Q: What does r2SCAN give for La2YAu2Zn2Si4 [Immm]?
A: The DOS(E_F) (with SOC) is 0.38 per eV per atom.

Q: What does r2SCAN give for Au4 La1 Sr1 [Immm]?
A: The DOS(E_F) (with SOC) is 0.62 per eV per atom.